1. ZrP2Se6 (#146): r²SCAN and r²SCAN+rVV10 highest polar LO phonon frequency 498 cm^-1
2. SrYCuSe2S (#63), 300 K: r²SCAN median velocity of phonons carrying heat along the worst-conducting direction 1.8 km s⁻¹, median lifetime of phonons carrying heat along the worst-conducting direction 16 ps
3. CrOCl (#59), 600 K: r²SCAN+U+rVV10 lattice contribution to the thermal conductivity along a within one grain of size 100 nm 14 W/m·K, single-grain lattice thermal conductivity κ_l (b axis, 100 nm grain) 10 W/m·K, c-axis κ_ph within one 100 nm crystallite 0.56 W/m·K
4. LiAlSe2 (#33), hole transport: r²SCAN + SOC thermopower at 600 K for a doping level of 1e+18 cm⁻³ 655 μV K⁻¹, thermopower at 600 K for a doping level of 1e+19 cm⁻³ 458 μV K⁻¹, thermopower at 600 K for a doping level of 1e+20 cm⁻³ 269 μV K⁻¹, thermopower at 600 K for a doping level of 1e+21 cm⁻³ 113 μV K⁻¹